Simulation summary

Q: What does DD-PBE0 on HSE06 geometries give for a substitutional B impurity at the Ga site (B_Ga) in wurtzite GaN (charge +1, spin 1/2, about C3v symmetry, nucleus: Ga with 4 N at 1.93 to 1.94 Å, 1.93 Å from the atom with the most spin, mean of 3 alike) (remark: the isotropic part lacks core polarization)?
A: The Fermi contact term for ⁶⁹Ga is -93.9 MHz and the dipolar hyperfine coupling T(⁶⁹Ga) (A∥ = A_iso + 2T) is -0.80 MHz.

Q: What does HSE06 on r2SCAN+rVV10 geometries give for polar orthorhombic (Pca21) ZrO2 with Ca on 3.12% of the cation sites and compensating vacancies on 1.56% of the O sites ((111) film at +2% biaxial strain, one quasi-random Zr31CaO63 cell) (remark: not checked against measurements)?
A: The theoretical VBM–CBM gap (counting any defect levels) is 5.0 eV.

Q: What does PBEsol on r2SCAN geometries give for random bcc Mo0.75Nb0.25 at a shear displacement of b/2 on the (110) plane (b = 1/2[1-11]) (no segregation) (remark: not checked against measurements)?
A: The γ_GSF is 1548 mJ/m².

Q: What does r2SCAN+rVV10 give for a free-standing (0001) film of 3 cation layers cut from wurtzite (P63mc) AlN (2×2 cell, with 3 × (F⁻ added on the positive face and H⁺ added on the negative face) per 33 Å² cell) (remark: not checked against measurements)?
A: The ⟨q_Bader⟩ of cations in cation layer 1 (numbered from the surface that P points to) is 2.44 e, the ⟨q_Bader⟩ of cations in cation layer 2 (numbered from the surface that P points to) is 2.41 e and the ⟨q_Bader⟩ of cations in cation layer 3 (numbered from the surface that P points to) is 2.41 e.

Task: estimate the r2SCAN+rVV10 result for the etch step *ZnF2 + *O + HF(g) + H2O(g) → *ZnF2-F + *O-H + H2O(g) (HF splitting its H-F bond over ZnF2 and O, with H2O as the proton's relay) on fluorinated wurtzite ZnO(0001), with 5.6 bridging F per nm² (1.08 nm² supercell) (remark: not checked against measurements; the polar slab has an unscreened field).
Answer: E_ads of both molecules together before reaction (negative if bound) -2.18 eV and lowest reaction energy found among the sites, separated reactants to separated products -1.03 eV

Q: What does HSE06 on r2SCAN geometries give for a Ga atom (bonded to 4 O; 2.47 Å from the defect) at interstitial H (charge -1; as a hydroxyl; nearest metals Ga at 2.5 Å, In at 2.6 Å, Zn at 2.8 Å, In at 3.0 Å and In at 3.1 Å) in low-density a-InGaZnO4 model with ρ = 5.24 g·cm⁻³ (remark: such values missed their lab check; a learned potential made the glass; metals trap two of the electrons, and in HSE06 such forms are almost never as stable as charge +1)?
A: The ⁷¹Ga quadrupole coupling constant (C_Q) is 9.5 MHz.

Q: What does HSE06 give for a Ge dangling bond (backed by three Ge) with added H near the interface of nitrided GeO2 on Ge(001) (0.9 Å on the germanium side of interface no. 1) (remark: one site in one model)?
A: The total spin magnetisation in charge state 0 is 0.00 μB.

Task: estimate the r²SCAN result for an In atom (bonded to 6 O; to 5 O without the defect; 3.06 Å from the defect) at interstitial H (charge -1; as a hydroxyl; nearest metals In at 2.4 Å, Zn at 2.6 Å, In at 2.8 Å, In at 2.8 Å and In at 3.1 Å) in amorphous oxide with a metal composition of In:Ga:Zn = 4:1:1 (remark: not checked against measurements; a learned potential made the glass; metals trap two of the electrons, and in HSE06 such forms are almost never as stable as charge +1; includes a lasting rearrangement of the glass; without the cell's charged background, about 0.2 eV higher per unit of positive charge; with the core hole its sign may differ).
Answer: initial-state indium 1s core-electron binding energy minus its mean value in the film without defects -0.24 eV and initial-state In 1s core-level shift (CLS) from the same atom's binding energy in the pristine structure -0.08 eV

Q: What does scalar-relativistic LDA give for a neutral Na atom interacting with a neutral Ag atom in vacuum (lowest-energy state found, with respect to the isolated atoms) (remark: not checked against measurements)?
A: The potential energy of interaction with the atoms 0.5 Å apart is 1004.8 eV, the potential energy of interaction with the atoms 0.6 Å apart is 566.2 eV, the potential energy of interaction with the atoms 0.7 Å apart is 337.9 eV, the potential energy of interaction with the atoms 0.8 Å apart is 211.0 eV, the potential energy of interaction with the atoms 0.9 Å apart is 135.5 eV and the potential energy of interaction with the atoms 1 Å apart is 87.94 eV.

Task: estimate the rev-vdW-DF2 result for an ordered monolayer of the phosphonic acid C18H39O3P (R-PO(OH)2 → RPO3* + H2, R = octadecyl) on bare Mo(110) (4.77 molecules per nm², 1 per cell).
Answer: number of gauche dihedrals in the tail chains 0 per cell, average number of bonds to the surface 3 per molecule and mean O_ads–Mo_surf bond length 2.04 Å

Task: estimate the r2SCAN+rVV10 result for the etch step HCl(g) → Cl (on 4 Cu) + H (on 2 Cu) (HCl breaking its H-Cl bond) on bare Cu(100) (1.01 nm² cell).
Answer: r(Cl-H) at the TS, bond broken 1.46 Å and ν_imag of the transition state (lower bound) 229 cm⁻¹

Task: estimate the ωB97M-V//ωB97X-D3(BJ) result for the gas-phase dissociative electron attachment e⁻ + GeH3(CF3) → GeH3⁻ + CF3 (remark: not checked against measurements).
Answer: thermodynamic threshold (T = 0 K) 1.67 eV